Computed values

1. O interstitial in amorphous In-Ga-Zn-O (In:Ga:Zn = 2:3:1), at a site where it rests at charge 0 as a peroxide ion, with O bonded to In at 2.11 Å, In at 2.17 Å, and O bonded to In at 2.12 Å, In at 2.12 Å: DD-PBE0 (remark: a learned potential made the glass; not checked against measurements, and a related check on crystals missed; a single hole may be bound too weakly; one site in one model; a lower form of another sort isn't counted) charge-state transition level (0/-) under the CBM 1.42 eV, charge-state transition level (-/2-) under the CBM 2.07 eV, charge-state transition level (0/-) referenced to the VBM 2.09 eV, charge-state transition level (-/2-) referenced to the VBM 1.44 eV
2. amorphous TiO<sub>2</sub> with 4.1 OH/nm², reaction O-H* + Ti(NMe2)4 → O-Ti(NMe2)3* + HNMe2 (Ti(NMe2)4 = tetrakis(dimethylamido)titanium) at a full inhibitor layer of butanethiol (bound by BuSH + OH* → C4H9S* + H2O; 2.7 per nm²), less one molecule per cell,, 1.46 nm² cell, gas at 10 Pa: transition-state theory on r2SCAN+rVV10 (remark: not checked against measurements; one patch of a glass that a learned potential made; with estimated vibrations) activation energy of the reaction from the adsorbed state, from the local Arrhenius slope at 250 °C 0.50 eV, log10 of the prefactor of the reaction from the adsorbed state in s⁻¹ at 250 °C 13.1, decadic logarithm of the rate coefficient in s⁻¹ for reaction out of the adsorbed state at 250 °C 8.2, log10(k_−1/s⁻¹) for the reverse step at 250 °C 6.7, log10 of the reaction probability per impingement at T = 250 °C 0.0
3. reaction H2* + Cl* → HCl* + H* on Mo/N-terminated β-Mo2N(001): harmonic transition-state theory on optB88-vdW//rev-vdW-DF2 (remark: the same calculation in rev-vdW-DF2 missed its lab check on barriers) log10 of the forward rate constant in site⁻¹ s⁻¹ at 200 °C and unit coverages -3.3, log10 of the forward rate constant in site⁻¹ s⁻¹ at 300 °C and unit coverages -0.3, log10 of the forward rate constant in site⁻¹ s⁻¹ at 400 °C and unit coverages 1.9, lg(k<sub>rev</sub>/s⁻¹) at 300 °C, site-normalised, unit coverages 12.6
4. polar o-phase (Pca21) ZrO<sub>2</sub> (100) film with 4 layers of metal ions and vacuum on both sides, polar axis c, in-plane lattice relaxed, with areas as cut, bare: r2SCAN+rVV10 (remark: this method missed its lab check) deviation of the cation interplanar spacing d_1,2 from its bulk value (planes indexed from the higher-vacuum-level surface) -4.2 %, deviation of the cation interplanar spacing d_2,3 from its bulk value (planes indexed from the higher-vacuum-level surface) 1.8 %, deviation of the cation interplanar spacing d_3,4 from its bulk value (planes indexed from the higher-vacuum-level surface) -1.4 %
5. H-covered Si(001)-2×1 with rebonded SB steps, reaction SiCl4(g) + H* → SiCl3* + HCl(g) (exchange with a surface group; the two bonds swap partners) at a surface Si atom that is rebonded to a step, 4.73 nm² cell: r2SCAN+rVV10 Si–Si distance for the bond formed in the reaction, in the product 2.32 angstrom
6. Cl on O's site in amorphous Ga-Zn oxide (Ga:Zn = 2:1), at an O site originally bonded to Ga at 1.84 Å, Ga at 1.88 Å, Zn at 1.96 Å, Fermi level at the conduction band minimum, against ½Cl2 and ½O2: hybrid DFT (HSE06) (remark: a learned potential made the glass; not checked against measurements; one site in one model) formation energy in charge state +1 2.35 eV
7. amorphous Si<sub>3</sub>N<sub>4</sub> (NH<sub>2</sub>: 4.3 nm⁻², NH: 4.3 nm⁻²), Ru atom (bonded to 4 O, and to N of the surface) of intact adsorbed RuO4, coverage 0.86 per nm²: r2SCAN on r2SCAN+rVV10 geometries (remark: one small patch, and a learned potential made the glass; the surface is metastable, as it has a lower form; a bond of the surface opens; less sure, as electrons probably drifted into a level that the hole pulls down) Bader charge on Ru in the core-hole state, including the charge of the hole 1.40 e, μ<sub>spin</sub>(Ru) with the core hole 0.00 Bohr magnetons, screening electrons gained by the adsorbate with the core hole (Bader count, which overstates charge transfer) 0.74
8. La atom inserted into amorphous La<sub>2</sub>O<sub>3</sub>, charge +3, Fermi level at mid-gap, mean over cells' lowest sites: HSE06 on r2SCAN geometries (remark: not checked against measurements; a learned potential made the glass; the glass settled further in some cells) solution energy relative to a free La atom -9.93 eV
9. low-density amorphous structure of InGaZnO<sub>4</sub> at 5.24 grams per cubic centimetre, O atom (of a hydroxyl; neighbours Zn at 1.97 Å (which has 4 O), In at 2.16 Å (3 O), In at 2.55 Å (6 O); H at 0.968 Å; 0.97 Å from the defect) at interstitial H (charge -1; as a hydroxyl; nearest metals Zn at 2.4 Å, In at 2.6 Å, In at 3.0 Å, Ga at 3.2 Å and Ga at 3.2 Å): DFT (r2SCAN) (remark: not checked against measurements; a learned potential made the glass; metals trap two of the electrons, and in HSE06 such forms are almost never as stable as charge +1; includes a lasting rearrangement of the glass; without the cell's charged background, about 0.2 eV higher per unit of positive charge; with the core hole its sign may differ) O 1s binding energy shift without final-state effects, relative to the O average in the defect-free film 0.98 eV, initial-state O 1s core-level binding energy shift relative to the same atom in the defect-free structure 1.59 eV
10. clean Ru(0001) surface, reaction Hf(NMe2)4 → Hf(NMe2)3* + NMe2* (Hf(NMe2)4 = tetrakis(dimethylamido)hafnium) at a full inhibitor layer of aniline (bound by aniline → C6H6N* + ½ H2; 1.9 per nm²), 1.57 nm² cell, gas at 10 Pa: transition-state theory on r2SCAN+rVV10 (remark: not checked against measurements; from a constrained structure, not a true saddle; with estimated vibrations) log10 of the prefactor of the reaction from the adsorbed state in s⁻¹ at 250 °C 13.1, decadic logarithm of the rate coefficient in s⁻¹ for reaction out of the adsorbed state at 250 °C -1.2
11. monolayer WSe2 on a polar monolayer of α-In2Se3-type In2S3, 2×2 on √3×√3 cells, rotated by 30°, the polar layer strained to fit, the polar layer's dipole towards WSe2, which lies on its fourfold side: rev-vdW-DF2 (remark: not checked against measurements) valence band discontinuity (E<sub>v</sub> of WSe<sub>2</sub> minus E<sub>v</sub> of the polar layer) 0.261 eV, valence band maximum of WSe<sub>2</sub> relative to the vacuum level below the polar layer -6.820 eV
12. wurtzite-structure Al<sub>0.67</sub>Sc<sub>0.33</sub>N with 2.08% of its cation sites occupied by Lu, stress-free, one quasi-random Al31Sc16LuN48 cell, uniform polarization reversal through the layered hexagonal structure: r2SCAN+rVV10 average relative displacement of anions and cations on polarization reversal 1.043 angstrom, effective charge of an anion over its travel -3.02 e
13. Ag(111) with 0.9 Br per nm² on its terrace, etch step *Ag + *Br → AgBr(g) (the Ag is an adatom, and takes Br from the terrace), 1.15 nm² cell: r2SCAN+rVV10 (remark: the saddle may be that of another motion) ZPE correction to the activation energy 0.00 eV
14. amorphous In-Ga-Zn-O (In:Ga:Zn = 4:2:3), 10 O atoms (those within 4 Å of the defect) at an O vacancy (charge +2; the missing O was bonded to 2 In and 2 Zn; nearest metals In at 2.2 Å, Zn at 2.3 Å, Zn at 2.4 Å, In at 2.5 Å and In at 3.4 Å): DFT (r2SCAN) (remark: not checked against measurements; a learned potential made the glass; without the cell's charged background, about 0.2 eV higher per unit of positive charge) average defect-induced change in the initial-state O 1s binding energy of the same atoms 0.34 eV
15. (2×1) phase of H-covered Si(001), reaction SnH4(g) + H* → SnH3* + H2(g) (exchange with a surface group; the two bonds swap partners) at a surface Ge atom next to Si, 2.36 nm² cell: r2SCAN+rVV10 (remark: not checked against measurements) E<sub>a</sub> (relative to the adsorbed state) 1.80 eV, E<sub>TS</sub> − E(separated reactants) 1.58 eV, reverse reaction barrier relative to the adsorbed product state 2.27 eV, overall kinetic barrier for reaction and desorption (largest cumulative climb between any state and a later one) 1.80 eV
16. the reaction AlH(CH3)I* → AlHI* + CH3* on Al-terminated γ-TiAl(110): rev-vdW-DF2 breaking Al-C bond distance at the TS 2.77 angstrom, imaginary frequency of the transition state (magnitude, rigid slab) 65 cm^-1, q<sub>Bader</sub>(ads) at the TS -1.46 e, ZPE correction to the forward barrier -0.02 eV
17. loss of one H atom from adsorbed N<sub>2</sub>H<sub>4</sub> to the Rh(111) surface, leaving NH<sub>2</sub>NH* and H*, at a NH precoverage of 4.0 per nm², 1.01 nm² cell: harmonic transition-state theory on optB88-vdW//rev-vdW-DF2 (remark: the same calculation in rev-vdW-DF2 missed its lab check on clean surfaces' barriers; any barrier to entering the layer is left out) log10(reaction probability per collision from the gas) at 300 °C, site blocking by the layer ignored -0.5
18. CHCHCCH(a) → C<sub>2</sub>H<sub>2</sub>(a) + CHC(a) on the molybdenum (110) surface: r2SCAN+rVV10//rev-vdW-DF2 (remark: not checked against measurements) reaction energy at infinite separation of the adsorbed species -1.09 eV
19. amorphous In-Ga-Zn-O (In:Ga:Zn = 2:1:3), Zn atom (bonded to 4 O at 1.90 to 2.02 Å), defect-free, quenched sample 2: r2SCAN with semicore states (remark: such values missed their lab check; a learned potential made the glass) C_Q (e²qQ/h) of ⁶⁷Zn -23.2 MHz
20. clean α-Al<sub>2</sub>O<sub>3</sub>(0001) slab, C atom (in C3H5O2; bonded to 3 H and C) of reacted EtCOOH (split into C3H5O2 (on Al) and H (on O)), coverage 0.73 per nm²: r2SCAN on r2SCAN+rVV10 geometries (remark: other products may be lower) ground-state QTAIM charge of C 0.02 e, Bader charge on C in the core-hole state, including the charge of the hole -1.11 e, screening electrons gained by the adsorbate with the core hole (Bader count, which overstates charge transfer) 0.06
21. clean Ge(001)-(2×1), neutral B atom on Ge's site, 1.28 nm² cell: r2SCAN+rVV10 (remark: this method missed its lab check; includes a rearrangement of the surface) E<sub>seg</sub>, 9th → 2nd layer (negative if favorable) 0.00 eV
22. C<sub>9</sub>H<sub>7</sub>NO(aq) ⇌ H⁺(aq) + C<sub>9</sub>H<sub>6</sub>NO⁻(aq), ligand, in any protonation state: 8-hydroxyquinolinate: PBE0-D3(BJ)/SMD//B3LYP-D4 with no outer waters and a literature proton hydration energy (remark: the same calculation in ωB97M-V/SMD missed its lab check; the method's mean absolute error on like measurements is 3.8 log units) acid ionization constant (pK_a) at 25 °C 16.2
23. gaseous Ga(iPr)2, name: diisopropylgallium: binary-encounter-Bethe (BEB) theory on Hartree-Fock orbitals with an ωB97M-V threshold (remark: not checked against measurements) total electron impact ionisation cross-section at 50 eV 18.9 Å², total electron impact ionisation cross-section at 70 eV 19.9 Å², total electron impact ionisation cross-section at 100 eV 19.2 Å², total electron impact ionisation cross-section at 200 eV 15.2 Å², total electron impact ionisation cross-section at 500 eV 9.03 Å², total electron impact ionisation cross-section at 1000 eV 5.54 Å²
24. pre-reaction complex of the gas-phase ligand exchange BBr<sub>3</sub> + SiH<sub>3</sub>N(CH<sub>3</sub>)<sub>2</sub> → BBr<sub>2</sub>N(CH<sub>3</sub>)<sub>2</sub> + SiH<sub>3</sub>Br, singlet: PW6B95-D3(BJ)//ωB97X-D3(BJ) (remark: not checked against measurements) enthalpy minus the summed enthalpies of the isolated reactants, all at 298 K -107.7 kJ mol⁻¹
25. tetragonal trinickel phosphide in I-4, r2SCAN structure: DFT (r2SCAN) a-axis ρ₀λ figure of merit in the constant-mean-free-path approximation 24.3 ×10⁻¹⁶ Ω m², resistivity–mean free path product for transport along c, constant-λ approximation 10.2 ×10⁻¹⁶ Ω m², ρ×λ figure of merit (constant mean free path, from the isotropic average of the conductivity tensor) 16.7 ×10⁻¹⁶ Ω m²
26. gas-phase ion-pair formation e⁻ + hfac → CF3C(O)CHCO⁻ + CF3⁺ + e⁻, parent molecule: the neutral radical of the hexafluoroacetylacetonato ligand: B2GP-PLYP-D3(BJ)//ωB97X-D3(BJ) (remark: not checked against measurements) minimum energy thermochemically required for the reaction at 0 K 8.59 eV
27. asymmetric 43.1° grain boundary (3 -15 5)/(13 -9 3) (Σ37) in L12 Al3Sc: LAK + Landauer transport (remark: the same calculation in r2SCAN missed its lab check on pure metals' clean boundaries) resistance-area product 1.95 fΩ m², average reflection probability R for electrons incident from the (3 -15 5) grain 53.0 %, average reflection probability R for electrons incident from the (13 -9 3) grain 52.3 %, ballistic Landauer conductance per unit area 0.2695 ×10¹⁵ S/m²
28. elementary step SiFI* → SiF* + I* at the Co/Si-terminated (100) surface of CoSi: r2SCAN+rVV10//rev-vdW-DF2 (remark: the same calculation in rev-vdW-DF2 missed its lab check; the slab's lower magnetic state isn't used) transition-state energy relative to the adsorbed reactant 0.23 eV
29. a regular Al-O bond near the interface of Al2O3 on As-terminated In0.5Ga0.5As(001), 1.0 Å into the amorphous Al2O3 from interface 1, the upper As-terminated (001) face of In0.5Ga0.5As against Al2O3, total charge 0, reaction: Al-O + H2O → Al-OH + H-O: hybrid DFT (HSE06) (remark: one path at one site in one model; the bonds that change differ from those named; not checked against measurements) energy of the transition state with respect to the neutral site plus free H<sub>2</sub>O 1.53 eV, ΔE<sub>FS</sub> vs. neutral site + H<sub>2</sub>O(g) -1.16 eV
30. CH<sub>3</sub>CHO/W(110) adsorption system: r2SCAN+rVV10//rev-vdW-DF2 (remark: the same calculation in rev-vdW-DF2 missed its lab check) adsorbate binding energy (negative = attractive) -2.58 eV, E<sub>f</sub> [CH<sub>4</sub>(g)/H<sub>2</sub>O(g)/H<sub>2</sub>(g) reference] 0.29 eV
31. the C54 TiSi2(001) / 11.9 N atoms per nm² / C54 TiSi2(001) junction, listed from the bottom up, close-packed rows parallel, with a the shortest axis and c the longest: DFT (r2SCAN) (remark: an idealized interface) areal Bader charge density of the N -26.2 e/nm²
32. reaction Ta(N(CH3)2)5(g) + 49/2 SiH2Cl2(g) → TaSi2(s) + 4 SiHCl3(g) + 37/2 SiCl2(g) + 10 H2(g) + 10 CH4(g) + 5 NH3(g): rev-vdW-DF2 (remark: this method missed its lab check, putting depositions too far uphill) ΔE<sub>elec</sub> of reaction 15.31 eV, free energy of reaction, ΔG<sub>r</sub>, at 200 °C and a partial pressure of 1 bar for each gas 0.29 eV, free energy of reaction, ΔG<sub>r</sub>, at 300 °C and a partial pressure of 1 bar for each gas -2.79 eV, free energy of reaction, ΔG<sub>r</sub>, at 400 °C and a partial pressure of 1 bar for each gas -5.86 eV